| Formula | Symmetry | System | Method | Remark | Zr 3d BE shift referenced to the zirconium-on-yttrium defect with charge +1 [eV] | Zr 3d XPS shift due to final-state effects (referenced to zirconium substituting for yttrium in the +1 charge state) [eV] |
|---|---|---|---|---|---|---|
| cubic Y2O3 | Ia-3 | F on O's site next to Zr on Y's site, charge -2, on the Y site with 6 O at 2.25 to 2.33 Å, atom: Zr with 5 O at 2.09 to 2.86 Å, part of the defect | r2SCAN ΔSCF | such values missed their lab check, which had only other elements; the ground state's spin is unsure; less sure, as charge may have moved towards the hole | -2.95 | -1.09 |